First-principles data

Crystal  Space group  Case  Theory  Lattice parameter along the a axis [Å]  Lattice parameter b [Å]  Lattice constant c [Å]  Density [g cm⁻³]  Nearest-neighbor distance averaged over all atoms [Å]  Shortest Ni–X distance (X in the first shell) [Å]
NiN4H6O4  C2/m  at 6 GPa  r²SCAN+rVV10  6.001  8.166  4.454  2.813  1.168  1.872